First-principles data

crystal, symmetry, method, "absorption cross section per particle volume (C_abs/V) for a small sphere immersed in water, 400 to 700 nm [μm²/μm³]", "absorption cross section per particle volume (C_abs/V) for a small sphere immersed in water, 700 to 1350 nm [μm²/μm³]"
Sc8P3Se4S, "R-3m, no. 166", r2SCAN, 15, 18
Fe5Pt4, "I4/mmm, no. 139", r2SCAN, 12, 4.7